Computed values

PET-OMat-S (machine-learned potential) gives Gd2Cu2AlGa5 (space group Amm2) a lowest zone-center optical phonon frequency (negative if imaginary) of 63.42 cm-1.
PET-OMat-S (machine-learned potential) predicts that ordered IrGe₀.₅Si₀.₅ (space group P4/nmm) has a lowest zone-center optical phonon frequency (negative if imaginary) of 37.22 cm-1.
PET-OMAD-S (machine-learned potential) predicts that Hg₆SSe₂Te₃ (space group Pmm2) has a lowest zone-center optical phonon frequency (negative if imaginary) of 10.54 cm-1.
SevenNet-l3i5+D3(BJ) (machine-learned potential) predicts that p-chloranil (C₆Cl₄O₂) (under 4.5 GPa) has a lowest zone-center optical phonon frequency (negative if imaginary) of 42.61 cm-1.
MACE-MPA-0 (machine-learned potential) gives Ti3Mo5 (space group Cmmm) a lowest zone-center optical phonon frequency (negative if imaginary) of 150.2 cm-1.
PET-OMat-S (machine-learned potential) predicts that Al₃As₄Ga₂Sb (space group Imm2) has a lowest zone-center optical phonon frequency (negative if imaginary) of 51.47 cm-1.
PET-OMat-S (machine-learned potential) predicts that Li₂MoNaO₄ (space group I-42m) (remark: doubtful: it relaxed to a cell whose proportions differ from the given one's by over 8%) has a lowest zone-center optical phonon frequency (negative if imaginary) of 143.8 cm-1.
GGA-PBEsol predicts that Pd5Cd (space group C2/m) has a lowest zone-center optical phonon frequency (negative if imaginary) of 98.28 cm-1.
r2SCAN+D4 gives C₅H₅FAtN (space group P2₁/m) a lowest zone-center optical phonon frequency (negative if imaginary) of 21.06 cm-1, a mean electronic dielectric constant ε∞ of 3.238 and a long-wavelength index of refraction (isotropic average) of 1.800.
GGA-PBEsol predicts that N₂ScY (space group R-3m) has a lowest zone-center optical phonon frequency (negative if imaginary) of 174.0 cm-1.
MACE-MPA-0 (machine-learned potential) predicts that a 2D sheet of HfS₆Sn₂ (in the unit cell of Sn₂PtS₆) has a lowest zone-center optical phonon frequency (negative if imaginary) of 36.96 cm-1.
SevenNet-l3i5 (machine-learned potential) gives Mn2CuIn (space group F-43m) a lowest zone-center optical phonon frequency (negative if imaginary) of 139.1 cm-1.
Tersoff (force field) predicts that hexagonal diamond silicon has a lowest zone-center optical phonon frequency (negative if imaginary) of 155.7 cm-1.
rVV10 gives C₆H₆N₂O₄Se (space group Cc) a lowest zone-center optical phonon frequency (negative if imaginary) of 29.97 cm-1.
GGA-PBEsol gives ordered Ba₀.₂₅Ca₀.₇₅S (space group Cmmm) a lowest zone-center optical phonon frequency (negative if imaginary) of 88.81 cm-1.
MACE-MPA-0 (machine-learned potential) predicts that Al₇Cu₅ (space group Amm2) has a lowest zone-center optical phonon frequency (negative if imaginary) of 68.91 cm-1.
LDA gives Al₂PtRu (space group P4/mmm) a lowest zone-center optical phonon frequency (negative if imaginary) of 134.4 cm-1, a reflectance at 589 nm of 50.74 %, an index of refraction at 589 nm of 3.249, an absorption index k at 589 nm of 2.886, an index of refraction at 193 nm of 2.321 and an absorption index k at 193 nm of 1.714.
GGA-PBEsol gives Co₂RuTa (space group P4/mmm) (uniaxial strain ε = -1.2% along [100]) a lowest zone-center optical phonon frequency (negative if imaginary) of 140.8 cm-1.
PET-OMat-S (machine-learned potential) gives SrZnO2 (space group P4/mmm) a lowest zone-center optical phonon frequency (negative if imaginary) of -112.4 cm-1.
GGA-PBEsol gives rhombohedral Ba₂BiO₆Ta (under 12 GPa) a lowest zone-center optical phonon frequency (negative if imaginary) of 41.12 cm-1, a mean electronic dielectric constant ε∞ of 5.766, a long-wavelength index of refraction (isotropic average) of 2.401 and a birefringence Δn (ne − no) of -0.033.
EAM (force field) predicts that Cu₇Ni₃ (space group Cm) has a lowest zone-center optical phonon frequency (negative if imaginary) of 97.40 cm-1.
HSE06+D3(BJ) predicts that C₅H₄N₂O₂ (space group P2₁/m) has a lowest zone-center optical phonon frequency (negative if imaginary) of 35.14 cm-1.
GGA-PBEsol predicts that AsB₄P₃ (space group P3m1) (strained +3.6% in shear between [11-20] and [1-100]) has a lowest zone-center optical phonon frequency (negative if imaginary) of 130.1 cm-1, a mean electronic dielectric constant ε∞ of 9.426 and a long-wavelength index of refraction (isotropic average) of 3.070.
N12 gives PoY (space group P6₃/mmc) a lowest zone-center optical phonon frequency (negative if imaginary) of 80.85 cm-1.
PET-OMAD-S+D3(BJ) (machine-learned potential) predicts that LiLuTe₂ (space group R-3m) has a lowest zone-center optical phonon frequency (negative if imaginary) of 92.73 cm-1.
GGA-PBEsol predicts that Fe₂NbS₉Sr₃ (space group P-3m1) has a lowest zone-center optical phonon frequency (negative if imaginary) of -97.96 cm-1.
MACE-MPA-0 (machine-learned potential) predicts that LaMg₂O₆Ta (space group C2/m) has a lowest zone-center optical phonon frequency (negative if imaginary) of -131.7 cm-1.
PET-OMAD-S (machine-learned potential) predicts that Ba₂Na₃Se₂Te₂ (space group I4/mmm) has a lowest zone-center optical phonon frequency (negative if imaginary) of -115.4 cm-1.
EAM (force field) gives Al₆CuPt (space group P4/mmm) a lowest zone-center optical phonon frequency (negative if imaginary) of 109.4 cm-1.
MACE-MPA-0 (machine-learned potential) gives Ag4Cu2Sn2SOTe6 (space group Cm) a lowest zone-center optical phonon frequency (negative if imaginary) of 31.40 cm-1.
rVV10 gives BrClFH₃Pb (space group Pnma) a lowest zone-center optical phonon frequency (negative if imaginary) of 15.44 cm-1.
PET-OMat-S (machine-learned potential) gives BiNiSn₂ (space group P2₁/m) (remark: doubtful) a lowest zone-center optical phonon frequency (negative if imaginary) of 32.43 cm-1.